DFT results

Ba2 O9 Sr1 Ti3 (Pm), neutral missing titanium atom (site 2 of 2), 30-atom host supercell, chemical potentials taken from the elemental phases by PET-OMat-S (machine-learned potential) -> formation energy 13.88 eV
HfSn3O8 (P2/m), neutral O vacancy (site 4 of 4), 24-atom cell, from the pure elements by GGA-PBEsol (remark: doubtful: it includes the strain energy of another functional's geometry) -> formation energy 4.18 eV
Si4 Ta1 Ti3 (Pmmm), neutral missing titanium atom (site 1 of 3), 32-atom host supercell, chemical potentials taken from the elemental phases by PET-OMAD-S (machine-learned potential) -> formation energy 2.08 eV
SnPtS4 (Imma), neutral O interstitial, 24-atom cell, from the pure elements by MACE-MPA-0 (machine-learned potential) -> formation energy -0.84 eV
Cd1 Se1 (Cmc2_1), neutral missing selenium atom, Cd-rich chemical potentials, 32 atoms per supercell, biaxial ε∥ = -0.8% in (11-20) by GGA-PBE (remark: doubtful: it includes the strain energy of another functional's geometry) -> formation energy 0.70 eV
N2 Ti1 Zr1 (R-3m), neutral missing zirconium atom, 28-atom host supercell, chemical potentials taken from the elemental phases by GGA-PBE -> formation energy 2.33 eV
Si5 Sn1 (P-3m1), neutral missing silicon atom (site 5 of 5), silicon-rich, 36 atoms/cell by vdW-DF-C09 (remark: doubtful: it includes the strain energy of another functional's geometry) -> formation energy 0.33 eV
PtPd2NiSi4 (Pm), neutral Pd-on-Pt antisite (site 1 of 2), 32-atom cell, from the pure elements by GGA-PBEsol -> formation energy 0.27 eV